When (TiO2)0.505(BaO)0.226(ZrO2)0.194(Nb2O5)0.075 glass is calculated with r2SCAN (remark: a learned potential made the glass), the ε(0) is 21.5.
When (In2O3)0.528(SnO2)0.283(ZnO)0.142(Al2O3)0.047 glass is calculated with r2SCAN (remark: a learned potential made the glass), the ε(0) is 16.2.